Computed values

crystal  system  theory  remark  result
the aqueous cleavage of the Si-N bond of Si(OH)3-NHSi(CH3)3 (a cluster model of SiCN) by H3PO4  3 further explicit waters, etchant at 1 mol/L, associative path  LC-ωPBE-D3(BJ)/SMD//B3LYP-D4  this method missed its lab check; ωB97M-V's Si-N barriers are far below those from measured etch rates  effective activation Gibbs energy at 25 °C (maximum rise above the lowest preceding minimum, reactants included) 24.3 kJ mol⁻¹; log10 of the per-bond transition state theory rate in s⁻¹ at 25 °C in 1 M etchant 8.5
an isolated pair of neutral As and Sb atoms  lowest electronic state found, relative to the separate atoms  scalar-relativistic LDA  not checked against measurements  pair interaction energy at an interatomic distance of 2.2 Å -4.599 eV